Computed values

In₃BP₄ (#215); DFT-PBEsol (remark: doubtful); static permittivity: 16.1
ScYN2 (R3m); DFT-PBEsol; static permittivity: 13.3
Li₂AlGaTe₄ (#82); DFT-PBEsol; static permittivity: 9.2
BeCdZnTe₃ (#156); DFT-PBEsol (remark: doubtful); static permittivity: 10.9
ordered Sc₀.₅In₀.₅N (#166); DFT-PBEsol; static permittivity: 42.7
ScInAlN3 (P3m1); DFT-PBEsol; static permittivity: 33.5
Rb3KCl4 (Pm-3m); DFT-PBEsol; static permittivity: 5.7
half-Heusler TiCoSb (F-43m), +2.4% biaxial strain in the (001) plane; DFT-PBEsol; static permittivity: 32.3